Calculated properties

PBE run on CdHgZnTe3(010) slab (Cm), 4.6 Å thin film finished: average nearest-neighbor distance = 2.677 angstrom, vertical distance between the film's topmost and bottommost nuclei = 2.795 angstrom, minimum nearest-neighbour distance = 2.596 angstrom
PBE run on 3C-SiC (F-43m), (110) surface, 9.3 Å film, hydrogen-capped finished: ionization potential = 5.1 eV